{"formula": "LaInAl", "sg": "P31m", "case": "neutral vacant indium site (Vac_In), periodic cell with 27 atoms", "xc": "r2SCAN+SOC", "density of states within about 0.4 eV of the Fermi energy [states/eV per atom]": 0.594}
{"formula": "Re2SSe3", "sg": "P-1", "case": "sheet, 2L", "xc": "rVV10", "E_vac − E_VBM [eV]": 5.4}
{"formula": "CrIrCo2", "sg": "Cmcm", "xc": "N12", "net spin moment [Bohr magnetons per atom]": 0.2}
{"formula": "CrPd4Au4", "sg": "I4/mmm", "xc": "PBEsol", "remark": "not the ground state", "lattice parameter a [Å]": 8.448, "c [Å]": 3.904}
{"formula": "Pt2AuCu (11-20)", "sg": "P63/mmc", "case": "4.1-Å-thick slab", "xc": "r2SCAN", "computed VBM–CBM gap [eV]": 0.0}
{"formula": "TiAu2Ga", "sg": "P4/mmm", "case": "neutral Ga-on-Au antisite, 32-atom cell", "xc": "PBEsol", "average outward breathing displacement of the defect's nearest neighbours [Å]": -0.006, "maximum displacement of a host atom from its unrelaxed position [Å]": 0.059}
{"formula": "Ni3Si4", "sg": "C2/m", "case": "(001) surface, 9.0 Å film", "xc": "MS-PBEl", "density of states within about 0.2 eV of the Fermi energy [states/eV per atom]": 0.255}
{"formula": "MgSiPAs (010)", "sg": "Cc", "case": "4.1-Å-thick slab", "xc": "mTASK", "E_vac − E_VBM [eV]": 5.8}
{"formula": "MgCdTe2", "sg": "R3m", "xc": "r2SCAN", "formation energy per atom [eV per atom]": -0.8}
{"formula": "SrCa2Pt", "sg": "Pnma", "case": "neutral vacant strontium site (Vac_Sr), 32 atoms per supercell, pure elements as reference", "xc": "HSE06", "remark": "doubtful: it includes the strain energy of another functional's geometry", "defect formation enthalpy ΔHf [eV]": 1.4}
{"formula": "ZrMoO4", "sg": "I41/amd", "xc": "PBEsol+SOC", "average electron effective mass [mₑ]": 0.82}
{"formula": "GaAlS3 (010)", "sg": "Pnma", "case": "7.1-Å-thick slab", "xc": "PBEsol", "CBM depth below vacuum [eV]": 4.0}
{"formula": "BaLaAu2Sn2", "sg": "P-3m1", "xc": "r2SCAN+SOC", "remark": "doubtful: it includes the strain energy of another functional's geometry", "formation energy per atom [eV per atom]": -0.9}
{"formula": "NbRu2Pt", "sg": "P4/mmm", "case": "neutral Pt vacancy, 32-atom cell, from the pure elements", "xc": "HSE06", "remark": "doubtful: it includes the strain energy of another functional's geometry", "defect formation enthalpy ΔHf [eV]": 4.6}
{"formula": "Nb5AsTe2", "sg": "Pm", "case": "dopants on mutually distant sites", "xc": "r2SCAN", "minimum distance between the two arsenic atoms [Å]": 4.931}
{"formula": "CsK2Br3", "sg": "Immm", "case": "neutral cesium antisite on the potassium site (Cs_K), periodic cell with 30 atoms", "xc": "HSE06", "computed largest eigenvalue gap in the neighborhood of the Fermi level [eV]": 5.439, "computed electronic gap between occupied and empty levels [eV]": 5.439}
{"formula": "V3MnGa2C2", "sg": "P3m1", "case": "titanium incorporated on the manganese sublattice (Ti_Mn), substitution level 1/4", "xc": "PBEsol+DMFT", "largest long-lived d-shell local moment in the paramagnetic state [Bohr magnetons]": 1.461, "largest unscreened (instantaneous) d-shell local moment [Bohr magnetons]": 2.394}
{"formula": "CaMg5Pt6", "sg": "Cmmm", "xc": "r2SCAN", "density of states within about 0.4 eV of the Fermi energy [states/eV per atom]": 0.226}
{"formula": "Pd5SnGe", "sg": "P4/mmm", "case": "neutral tin antisite on the palladium site (Sn_Pd) (12-fold site), periodic cell with 28 atoms", "xc": "r2SCAN", "density of states within about 0.4 eV of the Fermi energy [states/eV per atom]": 0.316}
{"formula": "Li2O (001)", "sg": "P42/mnm", "case": "4.6-Å-thick slab", "xc": "HSE06", "computed VBM–CBM gap [eV]": 3.9, "observed": "bulk Li2O (Fm-3m): band gap = 8.0 eV (single crystal)"}
{"formula": "Fr3KBrCl3", "sg": "Amm2", "xc": "PBEsol", "V/N [Å³ per atom]": 42}
{"formula": "Hf2Nb2CN3", "sg": "P4/mmm", "case": "Zr substituting for Hf (next to 6 N), 1 in 8", "xc": "MS-B86bl", "remark": "doubtful: it includes the strain energy of another functional's geometry", "ΔE_sub [eV]": 0.0}
{"formula": "PbMnBr4", "sg": "P2/m", "case": "sheet, 3 layers", "xc": "LDA", "net spin moment [Bohr magnetons per atom]": 0.8}
{"formula": "Cs2CuAuBr6", "sg": "I4/mmm", "xc": "PBEsol", "remark": "without LO-TO splitting", "highest-frequency Γ mode without LO–TO splitting [1/cm]": 299}